Simulation summary

Q: What does HISS+SOC give for CsSiSe₃ (P1̄)?
A: The calculated smallest direct gap is 2.981 eV.

Task: estimate the PBEsol result for La₃As₂S (P3̄m1).
Answer: V/N 27.2 A^3/atom

Q: What does HSE06 give for MgHgZnTe3 (Imm2)?
A: The a-axis length is 4.507 Å, the lattice parameter b is 4.520 Å, the unit cell dimension c is 19.22 Å, the density ρ is 5.708 g/cm3, the ⟨d_NN⟩ is 2.743 Å and the average bond length from Hg to its 4 closest atoms is 2.827 Å.

Task: estimate the HSE06 result for MgMnPd₄Au₂N₂ (I4/mmm) (remark: not the ground state).
Answer: heat of formation -0.22 eV/atom

Task: estimate the PET-OMat-S (machine-learned potential) result for BaSrZn₂Si₂ (P3̄m1).
Answer: softest optical mode frequency at q = 0 (negative if unstable) 74.41 cm^-1

Task: estimate the PET-OMat-S (machine-learned potential) result for SrPt₂B₂C (I4/mmm).
Answer: C44 64.62 GPa, ν (Hill average) 0.312, speed of sound (longitudinal, polycrystalline) 5.175 km/s, speed of sound (shear waves, polycrystal) 2.703 km/s and Debye temperature (elastic) 377.4 K

Task: estimate the r²SCAN+rVV10 result for TcNiPdSe₆ (P312).
Answer: V/N 20.2 A^3/atom

Q: What does PBEsol give for Sc2Cu2Zn (Immm)?
A: The softest optical mode frequency at q = 0 (negative if unstable) is 101.8 cm^-1, the EPC constant λ is 0.463 and the electron mean free path at 300 K is 3.819 nm.

Q: What does r²SCAN give for Cs₃F₂Br (P3̄m1) (-4.5% (101̄0) biaxial strain, out-of-plane dimension fixed)?
A: The strain energy is 21.89 meV atom⁻¹ and the avg. in-plane stress (+ = tension) is -2.674 GPa.

Task: estimate the HSE06 result for YOs (P6₃/mmc).
Answer: softest optical mode frequency at q = 0 (negative if unstable) 81.24 cm^-1

Task: estimate the optB88-vdW result for AlBNAs (Amm2).
Answer: heat of formation -0.63 eV/atom

Task: estimate the r²SCAN result for TaAl₂Cu (P4/mmm).
Answer: room-temperature resistivity 7.5 micro-ohm cm